Computed values

We ran DFT-HSE06 on SnGe3O8 (space group Immm) and found that its volume is 10.0 Å³ per atom.

When ordered Si0.4375Ge0.5625 (space group P3m1) is calculated with DFT-r2SCAN, the a-axis length is 3.918 Å, the c lattice constant is 25.88 Å, the mass per unit volume is 4.104 g cm⁻³, the average nearest-neighbour interatomic distance is 2.398 Å, the shortest bond length from Si to its first coordination sphere is 2.367 Å and the longest Si–neighbour distance in the first coordination sphere is 2.416 Å.